Calculated properties

formula & system & functional & remark & initial-state chemical shift of the In 1s binding energy from its mean in the defect-free film [eV] & change in the atom's initial-state In 1s binding energy on introducing the defect [eV] \\
\hline
amorphous InGaZnO_x (In/Ga/Zn molar ratio 5/1/6) & In atom (bonded to 5 O; 2.65 Å from the defect) at an O vacancy holding one H (charge -1; as H on metal; the missing O was bonded to 3 In and 1 Zn; nearest metals Zn at 1.7 Å, In at 1.9 Å, In at 2.7 Å, Zn at 3.1 Å and In at 3.2 Å) & r2SCAN & not checked against measurements; a learned potential made the glass; metals trap two of the electrons, and in HSE06 such forms are almost never as stable as charge +1; without the cell's charged background, about 0.2 eV higher per unit of positive charge; with the core hole its sign may differ & 0.19 & -0.23 \\